| crystal | symmetry | system | method | result |
|---|---|---|---|---|
| Mg3Zn5O8 | Pmc21 | temperature: 300 | Boltzmann equation in PET-MAD, on a structure that the potential relaxed and DFT didn't | average κ_L at 300 K (MLIP, BTE) 19.72 W/(m K); lattice thermal conductivity along the most conductive direction at 300 K from the Boltzmann transport equation with a machine-learned potential 26.74 W/(m K); lattice contribution to the thermal conductivity at 300 K, minimized over direction (Boltzmann equation, ML interatomic potential) 13.01 W/(m K); ratio of κ_L along the most conductive direction to that along the least conductive at 300 K (Boltzmann transport, ML interatomic potential) 2.06; orientation-averaged phonon thermal conductivity at 300 K excluding phonon-isotope scattering (BTE with MLIP force constants) 21.13 W/(m K); mean ratio of phonon linewidth to phonon frequency at 300 K from the Boltzmann equation with MLIP force constants 0.69 % |
| monoclinic ferric oxide | C2/m | wavelength: 206 | HSE06 | index of refraction at λ = 206 nm (HSE06) 2.00; double refraction at 206 nm calculated from HSE06 hybrid-functional bands 0.021 |
| NaZn2(HPO4)(PO4) | P-1 | - | r²SCAN+rVV10 | modulus of rigidity 22 GPa; tensile modulus 57 GPa |
| MnFeNi2B4 | Imm2 | (114) surface | r²SCAN | surface energy 2.3 J/m² |